Task: estimate the hybrid DFT (HSE06) result for the (110) surface of Mg3HfAu4 [P4/mmm] (11.4 Å film).
Answer: calculated band gap 0.00 eV

Q: What does hybrid DFT (HSE06) give for the Bi4Sc2Ba3(010) surface [C2/m] (9.9-Å-thick slab)?
A: The calculated band gap is 0.84 eV.